{"formula": "1L-TiS3 contacted by TiN(110)", "xc": "r2SCAN+rVV10 with HSE06 band edges", "remark": "the sheet didn't stay whole; this method failed a lab check: a barrier's change between two contacts, against spectra", "ΦBn [eV]": 0.200, "ΦBp [eV]": 0.915}
{"formula": "SrO(100) [Fm-3m] grown on ScNiBi(110) [F-43m]", "xc": "r2SCAN+rVV10", "work of separation [J m-2]": 0.861, "minimum atom–atom distance between film and substrate [angstrom]": 2.01, "interface dipole potential [eV]": -2.48}
{"formula": "LaPb3(100) [Pm-3m]/Ca2Ge(001) [Pnma]", "xc": "r2SCAN+rVV10 with HSE06 band edges", "remark": "this method failed a lab check: a barrier's change between two metals on one substrate", "ΦBn [eV]": 0.584, "ΦBp [eV]": 0.111}
{"formula": "PtGe2 on InP(110)", "xc": "r2SCAN with HSE06 band edges", "remark": "this method failed a lab check: a barrier's change between two contacts on one III–V crystal; this method failed a lab check: a barrier's change between two nitrides or other such compounds on Si or Ge", "ΦBn [eV]": 0.531, "ΦBp [eV]": 0.805}
{"formula": "Zn0.6875Cd0.3125Se/Zn0.8125Cd0.1875Se0.5625Te0.4375 heterojunction, (001) orientation, at the in-plane lattice constant of Zn0.75Cd0.25Se", "xc": "HSE06 with spin–orbit coupling", "conduction band offset (second layer relative to the first layer) [eV]": 0.387, "valence band offset (first layer relative to the second layer) [eV]": -0.612, "calculated Eg(first layer) [eV]": 1.91, "calculated Eg(second layer) [eV]": 1.68}
{"formula": "monolayer antimonene on Ag(100)", "xc": "r2SCAN+rVV10", "unrelaxed work of adhesion [J m-2]": 0.863, "height of the monolayer above the substrate surface [angstrom]": 2.57, "contact work function [eV]": 4.36, "vacuum-level shift ΔE_vac upon sheet adsorption [eV]": -0.216}
{"formula": "Ag(110) [Fm-3m] grown on CaAgP(10-10) [P-62m]", "xc": "r2SCAN+rVV10", "remark": "this method failed a lab check: work of separation", "work of separation [J m-2]": 1.80}
{"formula": "4H-SiC–amorphous Zr0.6Ba0.4O1.6 interface", "xc": "dielectric-dependent PBE0", "remark": "a learned potential made the glass", "calculated Eg of the dielectric [eV]": 5.76}
{"formula": "Be(0001) [P63/mmc] grown on Cu(111) [Fm-3m], fit 2", "xc": "r2SCAN+rVV10", "work of separation [J m-2]": 3.55, "minimum atom–atom distance between film and substrate [angstrom]": 2.13, "ΔΦ (film relative to the substrate) [eV]": 0.506}
{"formula": "NaF(100) [Fm-3m]/RbHgF3(100) [Pm-3m]", "xc": "r2SCAN+rVV10 with HSE06 band edges", "valence band offset (film relative to the substrate) [eV]": -2.29, "conduction band offset (film relative to the substrate) [eV]": 4.32}
{"formula": "Aea2 Si2CN4(100) on P42/mnm MnF2(110)", "xc": "r2SCAN+rVV10", "work of separation [J m-2]": 0.826, "minimum atom–atom distance between film and substrate [angstrom]": 1.64, "interface dipole potential [eV]": -0.878}
{"formula": "TiFe6Ge6", "sg": "No. 191", "xc": "r²SCAN", "net spin moment [μ_B/atom]": 0.00}
{"formula": "Pbcn Mo2C(010) on Pmc21 AlGaN2(010) [wurtzite (10-10)]", "xc": "r2SCAN+rVV10 with HSE06 band edges", "remark": "this method failed a lab check: a barrier's change between two metals on one substrate", "ΦBn [eV]": 1.59, "ΦBp [eV]": 2.79}
{"formula": "Ba6ZrS8", "sg": "No. 225", "xc": "evGW0 from r2SCAN", "Eg^dir (evGW₀) [eV]": 4.06}
{"formula": "Au(111) [Fm-3m] grown on MgTi2O5(001) [Cmcm]", "xc": "r2SCAN+rVV10", "remark": "this method failed a lab check: work of separation", "work of separation [J m-2]": 0.735}
{"formula": "P42/mnm MnF2(110) on P42/nmc HfO2(101)", "xc": "r2SCAN+rVV10 with HSE06 band edges", "valence band offset (film relative to the substrate) [eV]": 1.61, "conduction band offset (film relative to the substrate) [eV]": 0.128}